formula & symmetry & method & cell volume per atom [A^3/atom] \\
\hline
TiSiS & P4/nmm, No. 129 & r2SCAN & 15 \\